First-principles data

crystal	symmetry	case	theory	remark	ΔHf [eV atom⁻¹]
LiIn₃P₂Te₂	P4̄m2	-	r²SCAN	-	-0.6
MnIrNiAl	Pmmm	-	rMS-RPBEl	doubtful: it includes the strain energy of another functional's geometry	-0.6
IrCo2PdGa4	R-3m	-	r²SCAN	-	-0.3
In₅Sn₃	P4/mmm	-	optB88-vdW	-	0.0
NiAg₂Cu₂Al₅	Cm	-	r2SCAN+rVV10	-	-0.2
LaCo₂	Fd3̄m	FM ordering	vdW-DF-C09	doubtful: it includes the strain energy of another functional's geometry	0.0
PtCu₅Al₄	P3m1	-	SevenNet-l3i5 (machine-learned potential)	-	-0.1
ZrSn2SSe5	P3m1	-	BEEF-vdW	doubtful: it includes the strain energy of another functional's geometry	-0.7